Simulation summary

TASK predicts that a near-interface V_O–F defect in the m-HfO₂(001)/a-SiO₂ stack (0.2 Å into the monoclinic HfO2 from interface 1) (remark: one site in one model; a metastable level in HSE06; the defect moves or rebonds away from this site; includes a wider rearrangement of the stack; its depth differs with its charge; the same calculation in HSE06 missed its lab check) has an ε(+1/0) − E_VBM (monoclinic HfO₂) of 4.20 eV and an ε(0/-1) − E_VBM (monoclinic HfO₂) of 4.30 eV.